1. P on Si's site near the interface of SiO2 on Si(001) (model 3), depth in Si = 0.3 Å, relative to interface 1: TASK (remark: one site in one model; the same calculation in HSE06 missed its lab check) Fermi energy relative to the Si VBM at which charge states +1 and 0 are equally stable 0.52 eV